First-principles data

r2SCAN+rVV10 and r2SCAN gives monoclinic O5PV (C2/m) a Frohlich constant for electrons of 5.61, a hole Fröhlich coupling constant of 3.14, a h⁺ polaron binding energy of 291 meV, a polaron mass for holes of 5.1 m_e and an effective longitudinal optical phonon frequency of 91 meV.

r²SCAN predicts that tetragonal Ag2Bi2O2SSe (P4mm) has a Frohlich constant for electrons of 1.11, an electron polaron binding energy of 31 meV, a polaronic electron mass of 0.29 m_e, a hole Fröhlich coupling constant of 1.82, a h⁺ polaron binding energy of 52 meV and a polaron mass for holes of 0.81 m_e.